Calculations on the reaction [C7H5O2]* + Hf(NMe2)4 → NMe2* + [C7H5O2]Hf(NMe2)3* (Hf(NMe2)4 = tetrakis(dimethylamido)hafnium) at a full inhibitor layer of benzoic acid (bound by PhCOOH → C7H5O2* + ½ H2; 2.0 per nm²) on clean W(110) (1.48 nm² cell) with optB88-vdW//r²SCAN+rVV10 (remark: not checked against measurements) yield a transition-state level, with the zero of energy at the separated reactants of 1.51 eV, a reaction barrier from the adsorbed state of 2.57 eV and a ΔE_rxn (separated reactants → adsorbed products) of -0.42 eV. With rev-vdW-DF2//r²SCAN+rVV10, we obtain for the reaction Hf(MeCp)2Me2 → Hf(MeCp)2Me* + Me* (Hf(MeCp)2Me2 = dimethylbis(methylcyclopentadienyl)hafnium) at a full inhibitor layer of butanethiol (bound by BuSH → C4H9S* + ½ H2; 6.1 per nm²), less one molecule per cell, on bare Cu(111) (1.48 nm² cell) (remark: not checked against measurements; a higher saddle may lie on the way; a surface atom is drawn up, over an unknown barrier; from a constrained structure, not a true saddle; its electronic state is in doubt; the inhibitors move aside, over an unknown barrier) a transition-state level, with the zero of energy at the separated reactants of 2.72 eV, a reaction barrier from the adsorbed state of 3.27 eV and a shift of the transition-state energy by the inhibitor, inhibited less uninhibited surface, each at its best site of 2.74 eV.